YThNi4B4C2 (Cmmm, no. 65); PBEsol; formation energy: -0.5 eV per atom
MoPI (P63mc, no. 186); PET-MAD-S 1.6 (machine-learned potential) (remark: doubtful: it includes the strain energy of another functional's geometry); formation energy: 0.0 eV per atom
In4AlGaPAs5 (Cm, no. 8); SCAN (remark: doubtful: it includes the strain energy of another functional's geometry); formation energy: -0.4 eV per atom
CdMg3O4 (Amm2, no. 38); MACE-MPA-0+D3(BJ) (machine-learned potential); formation energy: -2.4 eV per atom
TiSnS4 (Cm), sheet, 1 layer; MACE-MPA-0 (machine-learned potential) (remark: doubtful: it includes the strain energy of another functional's geometry); formation energy: -0.8 eV per atom
Bi2SbGaTe6 (Cm, no. 8), sheet, thickness 1 layer; r2SCAN+rVV10; formation energy: -0.1 eV per atom
Ti2MoSi6 (C222, no. 21); PBEsol; formation energy: -0.7 eV per atom
SiH (P-3m1); r2SCAN+rVV10; formation energy: 0.0 eV per atom
CdMgZn4Se6 (P3m1, no. 156); LDA; formation energy: -0.7 eV per atom
Fe2VN3 (P3m1, no. 156); MACE-MPA-0 (machine-learned potential); formation energy: -0.4 eV per atom
Ga3AsP2 (P4mm, no. 99); PET-OMAD-S (machine-learned potential); formation energy: -0.1 eV per atom
GeSi2N4 (P21/m, no. 11); LDA (remark: doubtful: it includes the strain energy of another functional's geometry); formation energy: -1.2 eV per atom